Computed values

| Crystal | Space group | Theory | Result |
|---|---|---|---|
| triclinic K2PS5 | No. 2 | r²SCAN+rVV10 | electron mass (at 4° from a) 0.98 m_e; electron mass (at 13° from [01−1]) 15 m_e; electron mass (at 11° from [011]) 18 m_e |
| monoclinic Tl2CeSe3 | No. 12 | r²SCAN+rVV10 | formation energy -1.2 eV/atom |
| orthorhombic CaAcRhZn | No. 38 | r2SCAN | electrons per atom (filled shells, Zn 3d) 10; band centre from the Fermi level (filled shells, Zn 3d) -7.34 eV |
| monoclinic Y5MgS6 | No. 12 | r2SCAN | resistivity times mean free path along worst axis 28.0 ×10⁻¹⁶ Ω m² |
| triclinic MoTe4Br | No. 2 | r²SCAN+rVV10 shifted to the HSE06 gap | theoretical onset above band gap 0.08 eV; onset of direct absorption at 10 per μm 1.94 eV; direct absorption at 589 nm 17 per μm; efficiency of an ideal solar cell 0.5 μm thick by direct absorption 30.3 % |
| rhombohedral Y3Co7Zn2 | No. 166 | r2SCAN | magnetic moment 0.7 μB/atom |
| Y3Mg3PdCuZn | P-6 | r2SCAN | colour CIELAB (L*) 85; colour CIELAB (a*) -6; colour CIELAB (b*) 8; colour CIELAB (C*) 10 |
| Ca2AgZn16 | R3m | r2SCAN | elastic constant (C11) 141 GPa; elastic constant (C12) 51.6 GPa; elastic constant (C13) 46.4 GPa; elastic constant (C33) 155 GPa; elastic constant (C44) 35.9 GPa; elastic constant (C14) -2.4 GPa |
| Sc3O3Se | R-3 | r2SCAN | nearest neighbours (Sc–O) 2.07 Å; nearest neighbours (Sc–Se) 2.78 Å |
| monoclinic BaTe2F10 | No. 15 | GW (G0W0@r²SCAN) | theoretical least direct gap 8.67 eV; quasiparticle weight at valence top 0.82; quasiparticle weight at conduction bottom 0.85; theoretical band gap with spin-orbit coupling 8.45 eV; theoretical least direct gap with spin-orbit coupling 8.57 eV |
| trigonal PaRu3Ga2 | No. 164 | r2SCAN | interband ε2 (3 eV) 23; interband ε2 (5 eV) 14 |
| tetragonal CuIn2Se4 | No. 82 | r²SCAN+rVV10 | elastic constant (C16) -0.6 GPa |
| orthorhombic LaPt2Ga3 | No. 63 | r2SCAN | nearest neighbours (Pt–Ga) 2.51 Å; nearest neighbours (Ga–Ga) 2.52 Å; nearest neighbours (La–Ga) 3.21 Å |
| hexagonal CaPd12 | No. 191 | r2SCAN | states at the Fermi level per eV per atom of its element (Ca 3d) 0.089; states at the Fermi level per eV per atom of its element (Pd 4d) 1.23 |
| monoclinic Co2Pt | No. 12 | r2SCAN | states at Fermi level with spin-orbit coupling 0.82 per eV per atom; cohesive energy with spin-orbit coupling 4.88 eV/atom |
| CeCm3(PO4)4 | Cm | r²SCAN+U | formation energy -3.3 eV/atom |
| tetragonal RaLa2MnS5 | No. 140 | r²SCAN + spin-orbit coupling | magnetic anisotropy constant 0.071 MJ/m³; magnetic anisotropy energy 0.098 meV per magnetic atom |
| tetragonal La4Au | No. 139 | r2SCAN | interband ε2 (0.5 eV) 43; interband ε2 (0.75 eV) 37; interband ε2 (1 eV) 37; interband ε2 (1.25 eV) 41; interband ε2 (1.5 eV) 33; interband ε2 (2 eV) 22 |
| orthorhombic Sr3LaCu4O8 | No. 26 | r2SCAN | shear modulus 49.4 GPa; Young's modulus 129 GPa; Poisson ratio 0.31; density 5.88 g/cm³; hydrostatic bulk modulus 113 GPa; universal anisotropy index 0.32 |
| monoclinic Sr3Cu2Ge4 | No. 12 | r2SCAN | plasma frequency 3.27 eV; rms Fermi velocity 4.85 ×10⁵ m/s; resistivity times mean free path 25.2 ×10⁻¹⁶ Ω m²; lowest plasma frequency 1.78 eV; highest plasma frequency 3.80 eV; resistivity times mean free path along best axis 18.0 ×10⁻¹⁶ Ω m² |
| Zr10In3Bi3 | P-62m | r2SCAN | interband ε2 (0.5 eV) 44; interband ε2 (0.75 eV) 32; interband ε2 (1 eV) 25; interband ε2 (1.25 eV) 27; interband ε2 (1.5 eV) 23; interband ε2 (2 eV) 21 |
| tetragonal Hf5CuZn4 | No. 123 | r2SCAN | nearest neighbours (Hf–Cu) 2.80 Å; nearest neighbours (Hf–Zn) 2.84 Å |
| tetragonal Al8Si | No. 139 | r2SCAN | nearest neighbours (Al–Al) 2.79 Å; nearest neighbours (Al–Si) 2.79 Å |
| CaCoF4 | I4/mcm | r²SCAN+U | volume 12 Å³/atom |